{"compound": "beryllium zinc telluride (BeZnTe₂)", "space_group": "P3m1", "system": "neutral tellurium interstitial (Teᵢ), 36 atoms per supercell, pure elements as reference", "method": "r2SCAN+D4", "defect formation energy [eV]": 2.89}
{"compound": "lanthanum indium nitride (La₆In₂N)", "system": "slab model of the (111) surface, thickness: approx. 12 Å, indexing: ordered cell, substitution: Tl for outermost In", "method": "DFT-PBEsol", "mean nearest-neighbour distance [angstrom]": 2.697, "z_max − z_min of the atomic positions [angstrom]": 8.740, "distance from a substituent to the closest unsubstituted atom of the slab [angstrom]": 3.503}
{"compound": "TiMnO4", "space_group": "Cccm", "system": "neutral O vacancy (next to 1 Mn and 2 Ti), 36-atom cell", "method": "HISS", "theoretical electronic gap between occupied and empty levels [eV]": 2.249, "total spin moment ms of the cell [μ_B]": 18, "largest local spin magnetic moment μ_spin [μ_B]": 3.360}
{"compound": "intermetallic Hf₃RuZn₂", "space_group": "P4/mmm", "method": "MACE-MPA-0 (machine-learned potential)", "bulk modulus B [GPa]": 132}
{"compound": "hafnium iron platinum antimonide (Hf₂FePtSb₂)", "space_group": "I-42d", "system": "(1 1 0) surface, thickness t = 8.8 Å", "method": "DFT (r2SCAN)", "E_surf [J/m^2]": 1.75}
{"compound": "Sc3GeTe2", "space_group": "Fddd", "system": "(001) surface, 12.0 Å film", "method": "DFT-PBEsol", "work function φ [eV]": 3.80}
{"compound": "ZrNiSi", "space_group": "I4/mmm", "system": "(001) surface, 6.5 Å film", "method": "vdW-DF-C09", "density of electronic states g(E) within roughly 0.2 eV on either side of the Fermi level [states/eV per atom]": 1.476}
{"compound": "BiSb₃SeTe₅", "space_group": "Pm", "method": "r2SCAN+D3(BJ)", "average distance between Sb and its 6 nearest neighbours [angstrom]": 3.042, "average distance between Bi and its 6 nearest neighbours [angstrom]": 3.105}
{"compound": "CuBSSe", "space_group": "Cc", "system": "(0 1 0) surface, thickness t = 7.2 Å", "method": "PET-OMAD-S (machine-learned potential)", "E_surf [J/m^2]": 0.41}
{"compound": "In₄S₃Se₃", "space_group": "Pm", "method": "PBEsol+D3", "effective mass of electrons [m_0]": 0.14}
{"compound": "Pb₈Se₃Te₅", "space_group": "Pmm2", "system": "neutral missing tellurium atom (v_Te) (site 3 of 3), 32 atoms per supercell, pure elements as reference", "method": "DFT-PBEsol", "defect formation energy [eV]": 2.07}
{"compound": "intermetallic Hf₃RhCo₂", "space_group": "P4/mmm", "system": "neutral antisite cobalt on the hafnium sublattice (Co_Hf) (8-fold site), 24-atom supercell", "method": "TM", "density of electronic states g(E) within roughly 0.4 eV on either side of the Fermi level [states/eV per atom]": 0.688, "spin polarization around the Fermi energy [%]": 22.23, "total spin moment ms of the cell [μ_B]": 11.66, "largest local spin magnetic moment μ_spin [μ_B]": 2.079}
{"compound": "CuBS₂", "space_group": "I-42d", "system": "gold dopant on a copper site (Au_Cu), sublattice concentration 1/8", "method": "DFT-PBEsol", "substitution energy [eV]": 1.40}
{"compound": "In₅P₄As", "space_group": "I-4", "system": "(1 0 0) surface, thickness t = 9.3 Å", "method": "AM05", "remark": "doubtful: it includes the strain energy of another functional's geometry", "E_surf [J/m^2]": 0.79}
{"compound": "intermetallic BaPtSn₃", "space_group": "I4mm", "system": "neutral antisite platinum on the tin sublattice (Pt_Sn) (9-fold site), 25 atoms per supercell, pure elements as reference", "method": "DFT (r2SCAN)", "defect formation energy [eV]": -0.16}
{"compound": "intermetallic RhCu₈", "space_group": "I4/mmm", "system": "(1 1 0) surface, thickness t = 5.4 Å", "method": "DFT-PBEsol", "theoretical E_gap [eV]": 0.00}
{"compound": "intermetallic Ti₂Ag₃", "space_group": "P4/nmm", "system": "(1 0 0) surface, thickness t = 5.0 Å", "method": "r2SCAN+SOC", "remark": "doubtful", "work function φ [eV]": 3.69}
{"compound": "strontium antimonide (SrSb₂)", "space_group": "P2₁/m", "system": "(1 1 0) surface, thickness t = 9.5 Å", "method": "r2SCAN+SOC", "density of electronic states g(E) within roughly 0.2 eV on either side of the Fermi level [states/eV per atom]": 0.438}
{"compound": "MgCd5HgTe7", "space_group": "P1", "system": "I substituting for Te (site 5 of 7), 1 in 14", "method": "DFT (r2SCAN)", "substitution energy [eV]": 0.76}
{"compound": "Hg₆ZnSe₃Te₄", "space_group": "Cm", "system": "neutral missing tellurium atom (v_Te) (site 1 of 4), 42 atoms per supercell, pure elements as reference", "method": "hybrid DFT (HSE06)", "remark": "doubtful: it includes the strain energy of another functional's geometry", "defect formation energy [eV]": 1.91}
{"compound": "Zn₂SeTe", "space_group": "Pmm2", "system": "chlorine dopant on a selenium site (Cl_Se) (site 2 of 2), sublattice concentration 1/6", "method": "PET-OMat-S+D3(BJ) (machine-learned potential)", "substitution energy [eV]": 0.46}
{"compound": "ruthenium boride (RuB)", "space_group": "Immm", "system": "(1 0 0) surface, thickness t = 5.8 Å", "method": "r2SCAN+SOC", "work function φ [eV]": 4.63}
{"compound": "HfPTe", "space_group": "C2/m", "system": "neutral P interstitial, 30-atom cell", "method": "hybrid DFT (HSE06)", "density of electronic states g(E) within roughly 0.4 eV on either side of the Fermi level [states/eV per atom]": 0.181}
{"compound": "Cd₂Si₂PAs₃", "space_group": "C2", "method": "r2SCAN+SOC", "theoretical max. energy gap near EF [eV]": 1.349, "theoretical electronic gap between occupied and empty levels [eV]": 1.349}
{"compound": "scandium zirconium tin carbide (ScZrSnC)", "space_group": "P-6m2", "system": "(11-20) surface, thickness t = 5.0 Å", "method": "PET-OMAD-S (machine-learned potential)", "E_surf [J/m^2]": 1.84}
{"compound": "epsilon-FeSi-type NiSi", "system": "rhodium dopant on a nickel site (Rh_Ni), sublattice concentration 1/16", "method": "hybrid DFT (HSE06)", "density of electronic states g(E) within roughly 0.4 eV on either side of the Fermi level [states/eV per atom]": 0.235}
{"compound": "magnesium yttrium selenide (MgY₂Se₃)", "system": "slab model of the (001) surface, thickness: approx. 9 Å, indexing: ordered cell, substitution: Lu for outermost Y", "method": "HISS", "remark": "doubtful: this k-mesh is coarse for a metal", "work function φ [eV]": 2.03}
{"compound": "strontium magnesium zinc germanide (SrMgZn₂Ge₂)", "system": "slab model of the (11-20) surface, thickness: approx. 9 Å, indexing: ordered cell, substitution: Ag for outermost Zn", "method": "DFT (r2SCAN)", "work function φ [eV]": 3.89}
{"compound": "trirutile-type NiTa₂O₆", "system": "titanium dopant on a nickel site (Ti_Ni), sublattice concentration 1/4", "method": "MS-B86bl", "total spin moment ms of the cell [μ_B]": 6, "largest local spin magnetic moment μ_spin [μ_B]": 1.524}
{"compound": "intermetallic Fe₄CoPd₂Ni", "space_group": "P4/mmm", "system": "neutral hydrogen interstitial (Hᵢ), 32-atom supercell", "method": "PBEsol+DMFT", "largest long-lived d-shell local moment in the paramagnetic state [μ_B]": 2.378, "largest instantaneous d-shell moment m_inst [μ_B]": 2.672}
{"compound": "Pt2Pd2Sn", "system": "(100) film, about 9 Å thick ({100} on the underlying tetragonal axes), with Ni for the outermost Pd", "method": "hybrid DFT (HSE06)", "density of electronic states g(E) within roughly 0.2 eV on either side of the Fermi level [states/eV per atom]": 0.337, "spin polarization around the Fermi energy [%]": -6.74, "largest local spin magnetic moment μ_spin [μ_B]": 1.040}
{"compound": "MnFeSe2F2", "space_group": "Pm", "method": "rev-vdW-DF2", "density of electronic states g(E) within roughly 0.4 eV on either side of the Fermi level [states/eV per atom]": 0.832, "spin polarization around the Fermi energy [%]": -18.94, "largest local spin magnetic moment μ_spin [μ_B]": 3.669, "enthalpy of mixing ΔH_mix from the P3m1 end members MnSeF and FeSeF [meV/atom]": 13.3}